Simulation summary

DFT (PBEsol) gives cubic Lu3 O1 Zr1 (Pm3̄m) an E_f of -1.12 eV/atom. DFT (r2SCAN) gives orthorhombic ordered Cs₀.₅Rb₀.₅Na₀.₂₅Li₀.₇₅S (Fmm2) an E_f of -1.36 eV/atom. hybrid DFT (HSE06) gives tetragonal ordered Mg₀.₅Zn₀.₅KH₂F (I4/mmm) an E_f of -1.14 eV/atom. hybrid DFT (HSE06) predicts that tetragonal Nb1 Pt4 (I4/m) has an E_f of -0.64 eV/atom. RPA@r2SCAN predicts that HfAuAl (F-43m) has an E_f of -0.51 eV/atom. RPA@r2SCAN predicts that trigonal Al3 In1 N3 P1 (P3m1) has an E_f of -0.77 eV/atom. hybrid DFT (HSE06) predicts that tetragonal C1 Lu4 S3 (I4/mmm) has an E_f of -1.72 eV/atom. PBEsol+D3(BJ) predicts that Mg5CdTe3Se3 (Pmm2) has an E_f of -0.91 eV/atom.